Simulation summary

Task: estimate the SevenNet-l3i5 (machine-learned potential) result for a substitutional vanadium impurity at the Ti site in cubic Laves phase TiCr$_2$ (1-in-8 replacement).
Answer: substitution energy 0.49 eV

Q: What does r2SCAN give for Ru$_3$CuAl$_8$ in C2/m, monoclinic?
A: The lattice constant a is 9.962 Å, the lattice constant b is 8.352 Å, the lattice constant c is 4.443 Å, the density is 5.845 g/cm³, the mean distance to the nearest neighbour is 2.573 Å and the mean distance from Cu to its 14 nearest neighbours is 2.803 Å.